Computed values

| Crystal | Space group | Case | Theory | Result |
|---|---|---|---|---|
| W2Mo2Co | P1 | - | DFT-r2SCAN | cell length a 3.133 angstrom; b-axis lattice constant 5.145 angstrom; unit-cell edge length c 5.145 angstrom; mass per unit volume 13.64 g cm⁻³; nearest-neighbor distance averaged over all atoms 2.658 angstrom; average distance between Co and its 14 nearest neighbours 2.867 angstrom |
| Ga4AlSb5 | No. 22 | Si_Sb defect (site 3 of 3), site fraction 1/15 | DFT-r2SCAN | cell length a 3.151 angstrom; b-axis lattice constant 7.632 angstrom; unit-cell edge length c 38.28 angstrom; mean dopant-site bond length (CN = 6) 2.713 angstrom; per-atom volume change ΔV/V0 -1.932 % |
| Pb3CdSeTe3 | No. 47 | Zn_Cd defect, site fraction 1/4 | DFT-r2SCAN | cell length a 4.439 angstrom; b-axis lattice constant 6.381 angstrom; unit-cell edge length c 8.928 angstrom; mean dopant-site bond length (CN = 6) 2.963 angstrom; per-atom volume change ΔV/V0 -0.558 % |
| Pt3AgCu8 | No. 47 | Fe_Pt defect (next to 12 Cu), site fraction 1/12 | DFT-r2SCAN | cell length a 3.624 angstrom; b-axis lattice constant 3.778 angstrom; unit-cell edge length c 11.32 angstrom; mean dopant-site bond length (CN = 12) 2.583 angstrom; per-atom volume change ΔV/V0 -0.359 % |
| L1₂-ordered Pt3Ag | - | Ga_Pt defect, doped with 8.33% gallium | DFT-r2SCAN | cell length a 3.965 angstrom; mean dopant-site bond length (CN = 12) 2.786 angstrom; per-atom volume change ΔV/V0 -0.286 % |
| CaGeO3 perovskite | Pnma | Sr substituting for Ca, 1 in 8 | DFT-r2SCAN | cell length a 5.293 angstrom; b-axis lattice constant 7.473 angstrom; unit-cell edge length c 5.285 angstrom; mean dopant-site bond length (CN = 8) 2.549 angstrom; per-atom volume change ΔV/V0 0.930 % |
| MgLaRhSi2 | No. 119 | - | DFT-r2SCAN | cell length a 4.168 angstrom; unit-cell edge length c 10.85 angstrom; mass per unit volume 5.676 g cm⁻³; nearest-neighbor distance averaged over all atoms 2.637 angstrom; separation of the closest pair of atoms 2.431 angstrom |
| ScTaS4 | No. 10 | As_S defect (next to 2 Sc and 1 Ta), site fraction 1/16 | r²SCAN+D3(BJ) | cell length a 5.698 angstrom; b-axis lattice constant 3.535 angstrom; unit-cell edge length c 6.229 angstrom; mean dopant-site bond length (CN = 3) 2.643 angstrom; per-atom volume change ΔV/V0 -0.735 % |